- ordered Rb2KAs0.25P0.75 (Imm2): r²SCAN formation energy referenced to the P63/mmc phases of Rb2KAs and Rb2KP 0.635 meV/atom